First-principles data

Zr, (11-20) film, about 8 Å thick, with Sc for the outermost Zr by WC -> work function 2.2 eV
ordered In0.25Ga0.75P (space group R3m, rhombohedral), neutral Ga-site vacancy (V_Ga) (site 3 of 3), 32-atom cell by SCAN (remark: doubtful: the moment doesn't fit the electron count, so bands are partly filled on this k-mesh) -> theoretical largest eigenvalue gap in the neighborhood of the Fermi level 0.828 eV, theoretical energy of the lowest unoccupied state relative to the highest occupied state 0.000 eV
HfNbCrN3 (space group P3m1, trigonal) by MACE-MPA-0 (machine-learned potential) -> min. optical phonon freq. at Γ (imag. as negative) 94.24 1/cm
Sc3Y2InAl3N9 (space group P31m, trigonal) by DFT-PBEsol -> volume per atom 11 Å^3/atom
Y2Al3SnSi (space group Cm) by PET-OMAD-S (machine-learned potential) -> min. optical phonon freq. at Γ (imag. as negative) 92.91 1/cm
ordered ZnSe0.2Te0.8 (space group I-4, tetragonal) by Stillinger-Weber (force field) (remark: without LO-TO splitting) -> maximum zone-center phonon frequency (no LO-TO splitting) 304 1/cm
C14 Laves phase Mg2Cu3Si, (10-10)-oriented surface, 12.9 Å film by DFT-PBEsol -> work function 4.0 eV
Nb3Mo5N8 (space group Pmm2), neutral N vacancy (site 1 of 4), 32-atom cell by DFT-PBE -> average displacement of first-nearest-neighbor atoms away from the defect site 0.012 Å, largest displacement of a host atom 0.060 Å